Computed values

* K3Ce2YSe6 (space group C2/m): r²SCAN+rVV10 E_above_hull 4 meV atom⁻¹, cohesion energy 4.70 eV per atom, calculated density 4.39 g/cc
* La2Pd4Cu3 (space group Cmce): r2SCAN interband ε2 at 3 eV 14, interband ε2 at 5 eV 7.8
* stannite Ag2CdSnS4: r²SCAN+rVV10 C11 69.7 GPa, C12 57.1 GPa, C13 55.2 GPa, C33 74.6 GPa, C44 16.5 GPa, C66 22.5 GPa
* CoRh4Al5 (space group P4/mmm): r2SCAN C11 352 GPa, C12 137 GPa, C13 133 GPa, C33 362 GPa, C44 128 GPa, C66 129 GPa
* Tl2MnGaSe4 (space group I-4): r²SCAN+rVV10 nearest-neighbour Ga–Se distance 2.41 Å, nearest-neighbour Mn–Se distance 2.42 Å, nearest-neighbour Tl–Se distance 3.16 Å
* RaGdCuTe3 (space group Cmcm): r²SCAN+rVV10 volume 32.2 Å³ per atom
* Zn2Sn2Sb3As (space group C2): HSE06 calculated direct band gap 0.47 eV, calculated band gap with SOC 0.28 eV, calculated minimum direct band gap with spin-orbit coupling 0.28 eV
* CeZn2Ga2 (space group I4/mmm): r2SCAN per-atom electron population of the occupied Ce(5d) states 2.5, EF-referenced center of mass of the occupied Ce 5d partial DOS -2.27 eV, per-atom electron population of the occupied Ce(4f) states 1.1, EF-referenced center of mass of the occupied Ce 4f partial DOS -0.45 eV, per-atom electron population of the occupied Zn(3d) states 9.9, EF-referenced center of mass of the occupied Zn 3d partial DOS -7.61 eV
* Mg14GaSb (space group P-6m2): r2SCAN PDOS(EF) of gallium 4s orbitals per eV per atom of Ga 0.062, PDOS(EF) of gallium 4p orbitals per eV per atom of Ga 0.53, PDOS(EF) of antimony 5s orbitals per eV per atom of Sb 0.018, PDOS(EF) of antimony 5p orbitals per eV per atom of Sb 0.25
* PdAlTe2 (space group R3m): r²SCAN+rVV10 volume 25.4 Å³ per atom
* CrCo4Al5 (space group P4/mmm): r2SCAN E_f -0.45 eV per atom
* Ca2Ir2ZnSn3 (space group Cm): r2SCAN resistivity–mean free path product along the worst axis 27.1 ×10⁻¹⁶ Ω m²
* ordered Mg0.5Zn0.5Ag (space group I-4m2): r2SCAN compression modulus 86 GPa
* YFeIn (space group C2/m): r2SCAN E_f -0.18 eV per atom
* CoSeO4·H2O (space group C2/c): r²SCAN+U me* along a 0.50 mₑ, electron effective mass along b 0.55 mₑ, conduction-band effective mass normal to the (001) plane 0.60 mₑ
* Ta2Ru5SnB2 (space group P4/mbm): r2SCAN volume-normalised absorption cross-section of a small spherical particle in water over 400–700 nm 7.3 μm²/μm³, volume-normalised absorption cross-section of a small spherical particle in water over 700–1350 nm 2.6 μm²/μm³
* Ti2TaAl3 (space group Cmmm): r2SCAN compression modulus 136 GPa
* Rh5IrPt4 (space group P4/mmm): r2SCAN (remark: metallic, and in good metals electrons carry most of the heat) B/G 2.13, longitudinal elastic wave velocity (vl) 5.10 km s⁻¹, speed of sound (transverse waves) 2.74 km s⁻¹, average acoustic velocity 3.06 km s⁻¹, Debye temperature (ΘD) 374 K, κL,min 0.99 W/m-K
* CaLaPH2 (space group Cmcm): r2SCAN electron effective mass along c 0.25 mₑ, me* along a 0.45 mₑ, electron effective mass along b 1.0 mₑ
* K2LiSbO4 (space group I-4): r2SCAN ⟨q_Bader⟩(K) 0.85 e, ⟨q_Bader⟩(Li) 0.90 e, ⟨q_Bader⟩(Sb) 2.74 e, ⟨q_Bader⟩(O) -1.33 e
* MgMnTeO6 (space group P-31c): r²SCAN+U calculated direct band gap 2.72 eV, calculated band gap with SOC 2.69 eV
* Li2Cu3(SeO3)2(SeO4)2 (space group C2/c): r²SCAN+U average QTAIM atomic volume of Li 3.3 Å^3, average QTAIM atomic volume of Cu 10.0 Å^3, average QTAIM atomic volume of Se 11.6 Å^3, average QTAIM atomic volume of O 15.0 Å^3
* SrAcCrO4 (space group I4mm): r²SCAN+U E_f -3.16 eV per atom
* FeTi4(PO4)6 (space group C2): r²SCAN+U E_f -2.76 eV per atom
* CdGaAlSe3S (space group P1): r²SCAN+rVV10 electron band mass 0.22 mₑ
* Na2CuMnCl6 (space group P1): r²SCAN+U nearest-neighbour Cu–Cl distance 2.31 Å, nearest-neighbour Mn–Cl distance 2.42 Å, nearest-neighbour Na–Cl distance 2.69 Å
* elpasolite Rb2NaYF6 (space group Fm-3m): r2SCAN DOS effective mass md* of the conduction band 0.51 mₑ, 300 K effective density of conduction-band states NC 9.2e+18 cm⁻³, energy separation between the two lowest conduction bands 1.51 eV, effective hole mass 5.9 mₑ, hole DOS mass mdh 20 mₑ, hole effective density of states (Nv) at 300 K 2.2e+21 cm⁻³
* Ni5Cr(PO4)6 (space group R3): r²SCAN+U shifted to the HSE06 gap refractive index n (λ → ∞) 3.22, clamped-ion dielectric permittivity ε(∞) 10.4, refractive index at 589 nm 0.97, long-wavelength birefringence 0.288, birefringence Δn at 589 nm 0.014, direct-transition absorption onset at α = 1 × 10⁴ cm⁻¹ 0.64 eV
* BaCmCl5 (space group C2/c): r²SCAN+rVV10 DOS effective mass md* of the conduction band 17 mₑ, 300 K effective density of conduction-band states NC 1.8e+21 cm⁻³, energy distance to the next-lowest conduction band with the same spin orientation 0.00 eV, exchange splitting between the conduction band minima of the two spin channels 0.77 eV, effective hole mass 1.6 mₑ, hole DOS mass mdh 1.1 mₑ
* C23H22BrN3O3 (space group P1): HSE06 calculated direct band gap 4.40 eV, calculated band gap with SOC 4.38 eV
* PbNb2O6 (space group R3): r2SCAN electron mass m* in the basal (ab) plane 11 mₑ, electron effective mass along c 40 mₑ
* C14H14BrNO2 (space group Cc): r²SCAN+rVV10 splitting of the top two valence bands 0.00 eV